DFT results

Mg3HgS2Se2 in P3m1; PBEsol; elastic constant C13: 37.69 GPa; elastic constant C33: 79.17 GPa; elastic constant C44: 13.63 GPa; Poisson's ratio (Hill average): 0.365; longitudinal speed of sound in a polycrystal: 4.240 km/s; transverse speed of sound in a polycrystal: 1.956 km/s